Relaxed structures from a DFT study of C2H4 adsorbed on Al/Ru-terminated RuAl(110)

They can include metastable forms and reference structures, such as a clean host or a free molecule. Learned potentials proposed many of the starting structures, and made any amorphous part.

A slab (Al32C2H4Ru32), relaxed in rev-vdW-DF2 with the first 32 atoms held:
70
Lattice="10.3674 0 0 -3.4558 9.7744 0 0 0 22.5" pbc="T T F"
Ru 0.864 1.222 6
Al 3.456 1.222 6
Ru 6.048 1.222 6
Al 8.639 1.222 6
Al 0 3.665 6
Ru 2.592 3.665 6
Al 5.184 3.665 6
Ru 7.776 3.665 6
Ru -0.864 6.109 6
Al 1.728 6.109 6
Ru 4.32 6.109 6
Al 6.912 6.109 6
Al -1.728 8.553 6
Ru 0.864 8.553 6
Al 3.456 8.553 6
Ru 6.048 8.553 6
Al 0 0 8.116
Ru 2.592 0 8.116
Al 5.184 0 8.116
Ru 7.776 0 8.116
Ru -0.864 2.444 8.116
Al 1.728 2.444 8.116
Ru 4.32 2.444 8.116
Al 6.912 2.444 8.116
Al -1.728 4.887 8.116
Ru 0.864 4.887 8.116
Al 3.456 4.887 8.116
Ru 6.048 4.887 8.116
Ru -2.592 7.331 8.116
Al 0 7.331 8.116
Ru 2.592 7.331 8.116
Al 5.184 7.331 8.116
Ru 0.876 1.213 10.212
Al 3.461 1.223 10.215
Ru 6.049 1.227 10.216
Al 8.646 1.222 10.204
Al 0.006 3.653 10.208
Ru 2.597 3.663 10.212
Al 5.191 3.675 10.228
Ru 7.774 3.666 10.206
Ru -0.858 6.102 10.21
Al 1.735 6.113 10.203
Ru 4.324 6.102 10.205
Al 6.909 6.107 10.238
Al -1.732 8.53 10.231
Ru 0.857 8.555 10.214
Al 3.454 8.552 10.21
Ru 6.06 8.553 10.21
Ru 2.576 0.007 12.295
Ru 7.752 0.044 12.288
Al 1.729 2.444 12.343
Ru 4.317 2.45 12.302
Ru 9.508 2.426 12.296
Al 6.904 2.493 12.346
Al -1.682 4.868 12.283
Ru 0.89 4.893 12.286
Al 3.485 4.897 12.349
Al -0.039 7.333 12.337
Ru 2.557 7.33 12.299
Al 5.122 7.38 12.279
Al 5.164 0.005 12.35
Ru 6.048 4.943 12.38
Al 6.902 9.75 12.355
Ru 7.727 7.296 12.469
C 7.422 5.845 14.162
H 6.435 5.276 14.31
H 8.252 5.235 14.554
C 7.41 7.221 14.606
H 6.462 7.651 14.937
H -2.095 7.576 15.176

A slab (Al32C2H4Ru32), relaxed in rev-vdW-DF2 with the first 32 atoms held:
70
Lattice="10.3674 0 0 -3.4558 9.7744 0 0 0 22.5" pbc="T T F"
Ru 0.864 1.222 6
Al 3.456 1.222 6
Ru 6.048 1.222 6
Al 8.639 1.222 6
Al 0 3.665 6
Ru 2.592 3.665 6
Al 5.184 3.665 6
Ru 7.776 3.665 6
Ru -0.864 6.109 6
Al 1.728 6.109 6
Ru 4.32 6.109 6
Al 6.912 6.109 6
Al -1.728 8.553 6
Ru 0.864 8.553 6
Al 3.456 8.553 6
Ru 6.048 8.553 6
Al 0 0 8.116
Ru 2.592 0 8.116
Al 5.184 0 8.116
Ru 7.776 0 8.116
Ru -0.864 2.444 8.116
Al 1.728 2.444 8.116
Ru 4.32 2.444 8.116
Al 6.912 2.444 8.116
Al -1.728 4.887 8.116
Ru 0.864 4.887 8.116
Al 3.456 4.887 8.116
Ru 6.048 4.887 8.116
Ru -2.592 7.331 8.116
Al 0 7.331 8.116
Ru 2.592 7.331 8.116
Al 5.184 7.331 8.116
Ru 0.867 1.221 10.207
Al 3.45 1.214 10.229
Ru 6.044 1.224 10.212
Al 8.634 1.235 10.208
Al -0.007 3.664 10.204
Ru 2.59 3.661 10.216
Al 5.178 3.663 10.215
Ru 7.763 3.674 10.212
Ru -0.875 6.108 10.21
Al 1.731 6.11 10.209
Ru 4.327 6.106 10.213
Al 6.916 6.133 10.231
Al 3.448 8.548 10.203
Al -1.726 8.553 10.238
Ru 0.859 8.56 10.205
Ru 6.041 8.56 10.21
Al 10.321 0.018 12.283
Al 1.737 2.393 12.347
Ru 4.323 2.438 12.303
Al 6.912 2.443 12.343
Ru -0.867 2.461 12.297
Ru 0.889 4.843 12.286
Ru 6.065 4.88 12.294
Al 0.062 7.281 12.278
Ru 2.627 7.331 12.299
Al 5.223 7.328 12.338
Al 1.698 9.765 12.349
Ru 4.293 9.767 12.285
Al -1.717 4.911 12.355
Al 3.477 4.882 12.35
Ru -0.864 9.718 12.379
Ru -2.544 7.365 12.471
C -2.233 8.811 14.165
H -1.249 9.387 14.308
C -2.208 7.434 14.606
H -3.064 9.415 14.562
H -1.253 7.013 14.928
H 7.305 7.069 15.181

A slab (Al32C2H4Ru32), relaxed in rev-vdW-DF2 with the first 32 atoms held:
70
Lattice="10.3674 0 0 -3.4558 9.7744 0 0 0 22.5" pbc="T T F"
Ru 0.864 1.222 6
Al 3.456 1.222 6
Ru 6.048 1.222 6
Al 8.639 1.222 6
Al 0 3.665 6
Ru 2.592 3.665 6
Al 5.184 3.665 6
Ru 7.776 3.665 6
Ru -0.864 6.109 6
Al 1.728 6.109 6
Ru 4.32 6.109 6
Al 6.912 6.109 6
Al -1.728 8.553 6
Ru 0.864 8.553 6
Al 3.456 8.553 6
Ru 6.048 8.553 6
Al 0 0 8.116
Ru 2.592 0 8.116
Al 5.184 0 8.116
Ru 7.776 0 8.116
Ru -0.864 2.444 8.116
Al 1.728 2.444 8.116
Ru 4.32 2.444 8.116
Al 6.912 2.444 8.116
Al -1.728 4.887 8.116
Ru 0.864 4.887 8.116
Al 3.456 4.887 8.116
Ru 6.048 4.887 8.116
Ru -2.592 7.331 8.116
Al 0 7.331 8.116
Ru 2.592 7.331 8.116
Al 5.184 7.331 8.116
Ru 0.878 1.213 10.21
Al 3.464 1.232 10.216
Ru 6.055 1.217 10.211
Al 8.649 1.234 10.21
Al -0.01 3.653 10.211
Ru 2.584 3.67 10.211
Al 5.175 3.655 10.216
Ru 7.761 3.674 10.21
Ru -0.862 6.104 10.213
Al 1.735 6.121 10.207
Ru 4.33 6.1 10.205
Al 6.924 6.135 10.237
Al -1.741 8.527 10.237
Al 3.449 8.541 10.208
Ru 0.853 8.562 10.205
Ru 6.045 8.558 10.213
Ru 2.593 0.013 12.284
Ru 7.762 0.005 12.281
Ru -0.864 2.443 12.312
Al 1.724 2.443 12.344
Ru 4.319 2.443 12.315
Al 6.915 2.445 12.344
Al -1.716 4.899 12.328
Ru 0.878 4.883 12.281
Al 3.465 4.891 12.341
Ru 6.046 4.875 12.284
Al 0.002 7.329 12.308
Ru 2.591 7.33 12.308
Al 5.18 7.334 12.308
Al 1.719 9.771 12.341
Al 6.9 9.762 12.329
Ru -2.592 7.331 12.521
C 7.741 6.622 14.644
C -2.558 8.037 14.645
H -1.737 6.05 14.922
H 6.802 6.129 14.914
H -1.619 8.529 14.915
H 6.92 8.608 14.924
